Calculated properties

PBEsol, with the gap widened to HSE06's run on zincblende SnSi, carriers: both finished: electronic permittivity with the gap widened to HSE06's = 15.1, static permittivity with the gap widened to HSE06's = 15.3
r2SCAN+rVV10 run on CsScO2 (Pbca) finished: volume = 20.2 Å³ per atom
hybrid DFT (HSE06) run on Nb2Se9 (P-1) finished: calculated least direct gap = 1.52 eV
DFT (r2SCAN) run on YNiBe2 (R-3m), spin-orbit: if heavy finished: logarithmic mean energy of the phonons that couple = 19.3 meV, London penetration depth without defects in r2SCAN, with any correction for spin-orbit coupling = 70 nm, coherence length without defects in r2SCAN, with any correction for spin-orbit coupling = 249 nm, spread of the superconducting gap over the Fermi surface in r2SCAN, with any correction for spin-orbit coupling = 23 %, product of λ and the phonons' mean square energy in r2SCAN, with any correction for spin-orbit coupling = 403 meV²
r2SCAN+rVV10 run on WO3 (Pnma), temperature: 300 finished: lattice thermal conductivity along c at 300 K by the Boltzmann equation in r2SCAN = 13.76 W/(m K)
DFT (r2SCAN) run on Li12Ca2La2Te3 (R-3m) finished: formation energy = -0.54 eV per atom
hybrid DFT (HSE06) run on SrZrTe2 (P63/mmc) finished: calculated band gap = 0.00 eV
DFT (r2SCAN) run on SrSnN2 (R-3m) finished: density = 6.74 g/cm³, energy above competing phases = 83 meV/atom, cohesive energy = 4.07 eV/atom
DFT (r2SCAN) run on Ba7Cd2Zn4Hf4O21 (I-4m2) finished: volume = 15.5 Å³ per atom
DFT (r2SCAN) run on YIn2 (I41/amd) finished: volume = 25.4 Å³ per atom
DFT (r2SCAN) run on InSnSbO6 (P42nm) finished: shear modulus = 92 GPa, Young's modulus = 240 GPa
DFT (r2SCAN) run on Zr3ON (R-3) finished: density = 6.99 g/cm³, energy above competing phases = 38 meV/atom, cohesive energy = 6.89 eV/atom, states at Fermi level = 0.50 per eV per atom
r2SCAN+rVV10 run on Ti2Co2SnTe (P-4m2), (112)-oriented surface, NSP calculation finished: surface energy = 2.10 J/m²
DFT (r2SCAN) run on YPtSi3 (I4mm) finished: net magnetic moment = 0.00 μB per atom
r2SCAN, without spin-orbit coupling, over all directions run on Li2AuPO4 (Pmn21) finished: mean electron effective mass = 0.55 electron masses
DFT (r2SCAN) run on Hf2TiSnC2 (P63/mmc) finished: shear modulus = 117 GPa, Young's modulus = 284 GPa
r2SCAN+U run on NiO2 (Fd-3m), temperature: 300 finished: lattice thermal conductivity along c at 300 K by the Boltzmann equation in r2SCAN+U = 96.01 W/(m K), rise in the lattice thermal conductivity in r2SCAN+U at 300 K with one isotope of each element = 11.1 %
r2SCAN with the coupling to phonons run on Ti3Nb2CN4 (R-3m) finished: Sommerfeld coefficient γ in r2SCAN = 19.74 mJ/(mol K²)
G0W0 with spin-orbit coupling run on c-Zr3N4 (I-43d) finished: calculated band gap = 1.45 eV [measured: band gap = 1.6 eV (cubic (c-Zr3N4))]
DFT (r2SCAN) run on PtSiS (Pca21), (010)-oriented surface finished: ionization potential = 5.99 eV
r2SCAN+rVV10 run on stibioclaudetite (SbAsO3) finished: bulk modulus = 24 GPa
DFT (r2SCAN) run on HoNiC2 (Amm2) finished: resistivity at 300 K of a square wire 8 nm wide in r2SCAN = 49.9 μΩ cm
PBEsol with the gap of HSE06, with independent particles run on Zn3HfTi2N6 (P3m1), gap: HSE06, wavelength: 248, period: 100, width: 30, height: 150 finished: film's refractive index n at 248 nm = 2.97, film's extinction coefficient k at 248 nm = 1.83
DFT (r2SCAN) run on nacaphite (Na2Ca(PO4)F) finished: net magnetic moment = 0.00 μB per atom